DFT results

Ca-Ag-Pt-In compound Ca$_2$AgPtIn$_4$ (Amm2) | r2SCAN meta-GGA | mean distance from Ag to its 9 nearest neighbours 2.954 Å